Calculated properties

r2SCAN+rVV10 run on Ta3VO10 (Amm2), (001) plane strained biaxially by +1.6% finished: energy difference ΔE with respect to the unstrained lattice = 4.638 meV per atom, average of the two in-plane principal stresses (tension taken as positive) = 2.864 GPa
GGA-PBE run on SnGeSi2P4 (I-4) finished: D_calc = 3.663 g/cm^3, mean NN distance = 2.378 Å, unit cell dimension a = 6.352 Å, c = 8.345 Å, average distance from the Sn site to its 4 nearest neighbors = 2.794 Å
PET-OMAD-S (machine-learned potential) run on Sr6N2BiSb (Fm-3m) finished: lowest zone-centre optic mode frequency (negative when imaginary) = 35.43 cm⁻¹
optB88-vdW run on Li5Cl4Br (Immm), (010) plane strained biaxially by +2.4% finished: calculated Eg = 5.63 eV